Simulation summary

1. O dangling bond (backed by one Al and one H) with F in place of the O near the interface of amorphous Al2O3 on monolayer WSe2, in the amorphous Al2O3, 0.8 Å away from interface 2: r2SCAN+rVV10 (remark: one site in one model; includes a wider rearrangement of the stack; its depth differs with its charge; not checked against measurements) passivation reaction energy (negative if exothermic) exchanging atoms with F2 molecules and O2 molecules (Fermi level at mid-gap of monolayer WSe2) -1.82 eV